Computed values

crystal & case & functional & remark & result \\
\hline
the aqueous cleavage of the Si-O bond of Si(OH)3-OAs(OH)2 (a cluster model of arsenic-doped oxide) by HF & 3 further explicit waters, etchant at 1 mol/L, associative path & B3LYP-D4/C-PCM & this method missed its lab check & Gibbs energy rise at 25 °C (between the two points that set ωB97M-V's barrier) 46.0 kJ/mol \\
gas-phase reaction e + TeHBr → TeH + Br⁺ + 2e & - & PBE0-D3(BJ)//ωB97X-D3(BJ) & not checked against measurements & thermochemical threshold energy at 0 K 13.84 eV \\
amorphous In-Ga-Zn-O (In:Ga:Zn = 1:1:4) & O atom (bonded to 1 Ga and 2 Zn; 3.35 Å from the defect) at an O vacancy holding one H (charge +1; as H on metal; the missing O was bonded to 1 In and 3 Zn; nearest metals Zn at 1.7 Å, Zn at 1.9 Å, In at 2.2 Å, Zn at 2.5 Å and Ga at 3.6 Å) & HSE06 on r²SCAN geometries & such values missed their lab check; a learned potential made the glass & quadrupole coupling C_Q of ¹⁷O 5.07 MHz \\
H-terminated Si(100)-(2×1) with one H per dimer atom & reaction Si-H* + HfI4 → Si-HfI3* + HI (ligand exchange on a hydrogen-ended surface), 1.18 nm² supercell & r²SCAN+rVV10 & - & length of the new Hf-Si bond in the product 2.65 Å \\
the gas-phase reaction Hf(CH3O)(MeCp)2(CH3) + cyclo[NHSiH2NHSiH2] → Hf(NHSiH2NHSiH2OCH3)(MeCp)2(CH3) & second reactant: a molecular model of a silazane ring of two Si; surface modeled: silicon nitride & transition-state theory with Eckart tunneling on PW6B95-D3(BJ)//ωB97X-D3(BJ) & not checked against measurements; a structure keeps a stray imaginary mode; overstated, as the saddle lies below the reactants & log10 of the rate constant in cm³ molecule⁻¹ s⁻¹ (100 °C, high-pressure limit) -14.9; log10 of the rate constant in cm³ molecule⁻¹ s⁻¹ (200 °C, high-pressure limit) -15.3; log10 of the rate constant in cm³ molecule⁻¹ s⁻¹ (300 °C, high-pressure limit) -15.5; log10 of the rate constant in cm³ molecule⁻¹ s⁻¹ (400 °C, high-pressure limit) -15.6 \\
gaseous SiHBr2 & name: dibromosilyl radical & ωB97X-D3(BJ) & - & harmonic wavenumber (mode 1 of 6 in ascending order) 116 cm-1; harmonic wavenumber (mode 2 of 6 in ascending order) 408 cm-1; harmonic wavenumber (mode 3 of 6 in ascending order) 481 cm-1; harmonic wavenumber (mode 4 of 6 in ascending order) 630 cm-1; harmonic wavenumber (mode 5 of 6 in ascending order) 736 cm-1; harmonic wavenumber (mode 6 of 6 in ascending order) 2217 cm-1 \\
AlF* + H* → Al* + HF* on Al/Rh-terminated RhAl(110) & - & harmonic transition-state theory on rev-vdW-DF2 & this method missed its lab check on barriers; no saddle was found on the path & log10 of the forward rate constant in s⁻¹ (200 °C, per site at unit coverages) -13.0; log10 of the forward rate constant in s⁻¹ (300 °C, per site at unit coverages) -8.1; log10 of the forward rate constant in s⁻¹ (400 °C, per site at unit coverages) -4.6 \\
H-transfer step from adsorbed CH$_{3}$CCCCH$_{2}$ to the Mo(110) surface, CH$_{3}$CCCCH$_{2}$* → CH$_{3}$CCCCH* + H* & - & rev-vdW-DF2 & not checked against measurements & reaction energy (each species adsorbed separately) -0.72 eV \\
amorphous In-Ga-Zn-O (In:Ga:Zn = 2:1:2) & O atom (bonded to 2 In and 1 Zn; 3.35 Å from the defect) at interstitial H (charge -1; as H on metal; nearest metals Zn at 1.7 Å, Zn at 1.7 Å, In at 2.7 Å, In at 3.2 Å and Zn at 3.4 Å) & DFT (r2SCAN) & not checked against measurements; a learned potential made the glass; usually not the lowest form at this charge; without the cell's charged background, about 0.2 eV higher per unit of positive charge; with the core hole its sign may differ & initial-state O 1s binding-energy shift (relative to its element's mean in the defect-free film) -0.59 eV; initial-state O 1s binding-energy shift (relative to the same atom without the defect) -0.36 eV \\
gaseous ZrCpBr3⁻ & doublet, anion of: tribromo(cyclopentadienyl)zirconium & ωB97X-D3(BJ) & - & lowest Hirshfeld spin population on one Br atom 0.03; highest Hirshfeld spin population on one Br atom 0.06 \\
w-Ga$_{0.75}$Sc$_{0.25}$N with mutually compensating cation and nitrogen vacancies (4.17% and 4.17% of the respective sublattices) & no applied stress, one quasirandom Ga$_{34}$Sc$_{12}$N$_{46}$ supercell, single-domain homogeneous reversal by way of the h-BN-type structure & DFT (r2SCAN) & includes an atom's hop to another site & spontaneous polarization (half the charge switched along c) 120.5 μC/cm² \\
gas-phase DI channel e⁻ + WCl$_{3}$(OH) → 2e⁻ + WCl$_{2}$(OH)⁺ + Cl & - & PBE0-D3(BJ)//ωB97X-D3(BJ) & not checked against measurements; a ground state's spin is unsure & thermochemical threshold energy at 0 K 11.43 eV \\